Simulation summary

According to GGA-PBEsol, antipolar orthorhombic (Pbca) Hf0.5Zr0.5O2 with Nb on 6.25% of the cation sites and N on 3.12% of the anion sites (stress-free, one quasi-random Hf15Zr15Nb2O62N2 cell) (remark: not checked against measurements) has an energy relative to the polar Pca21 phase of -13.3 meV per formula unit.
According to ωB97M-V//ωB97X-D3(BJ), the SiFBr2 + Cl⁺ + 2e⁻ channel in the electron ionization of gas-phase SiFClBr2 (remark: not checked against measurements) has a thermochemical threshold energy at 0 K of 17.73 eV.
At the HSE06-D3(BJ)//r2SCAN+rVV10 level, the reaction H2(g) + Cl* → H* + HCl(g) (exchange with a surface group; the two bonds swap partners) at a surface Si atom on (2×1) phase of Cl-covered Si(001) (surface supercell of 2.36 nm²) (remark: not checked against measurements) shows an activation barrier (from the adsorbed state) of 1.99 eV, a transition-state energy (relative to the separated reactants) of 1.94 eV and a reverse barrier (from the adsorbed products) of 1.34 eV.
According to r²SCAN, slip by 1/2[1-11] on (110) in Mo (Im-3m) (under 2% tensile biaxial strain in the plane) has a slip vector length of 2.783 Å.